P-decorated Σ5 (210)[001] symmetric tilt grain boundary in bcc W, with 1.11 solute atoms per square nanometre by r2SCAN (remark: this method missed its lab check) => segregation energy from its most stable site in bulk W (negative if bound) (most stable site) -3.50 eV